Calculated properties

formula; system; functional; E_surf [J/m²]
Sr-åkermanite (Sr₂MgSi₂O₇); (2 0 1) surface plane; r2SCAN; 1.21